Simulation summary

Crystal & Space group & Case & Functional & Remark & Result \\
\hline
diamond cubic Si & Fd$\bar{3}$m & gold-boron pair (AuSi–BSi), charge +1, spin 1/2, about C3v symmetry, nucleus: Si with 1 B at 2.06 Å and 3 Si at 2.38 to 2.39 Å, 2.06 Å from the atom with the most spin, mean of 3 alike & r²SCAN on HSE06 geometries & sensitive to the k-mesh & Voronoi spin population of the atom 0.011 electrons \\
4H-SiC & - & aluminum-carbon pair (Al$_{Si}$–C$_{i}$), 4H polytype, charge 0, spin 1/2, on the quasi-cubic site of Si, about Cs symmetry, nucleus: Si with 4 C at 1.80 to 1.86 Å, 1.8 Å from the atom with the most spin, mean of 2 alike & PBEsol on HSE06 geometries & - & Voronoi spin population of the atom 0.050 electrons \\
monoclinic HfO$_2$ & - & fluorine-vacancy pair (FO–VO), charge 0, spin 1/2, on the O site with 4 Hf at a mean 2.20 Å and the O site with 3 Hf at a mean 2.08 Å, about C1 symmetry, nucleus: Hf with 6 O at 2.03 to 2.28 Å, 3.28 Å from the atom with the most spin & DFT-HSE06 & - & Voronoi spin population of the atom 0.069 electrons; p-orbital spin population in the atom's PAW sphere 0.001 electrons; d-projected spin magnetization within the atom's PAW sphere 0.048 electrons \\